Computed values

AgInTe₂ in R-3m, (11-20) surface, 4.2 Å thick film | optB88-vdW | electron affinity: 3.68 eV
orthorhombic OsB₂ in Pmmn | r2SCAN+rVV10 | density of states within about 0.2 eV of the Fermi level: 0.186 states/eV per atom
LiBiO3 in R-3c | PBE | volume: 12.4 Å³/atom
rocksalt TiN in Fm-3m, (0 0 1) surface, 6.4 Å thick film | PBE | mean distance to the nearest neighbour: 2.061 Å | distance between the film's outermost nuclei: 4.387 Å | shortest distance between two atoms: 1.992 Å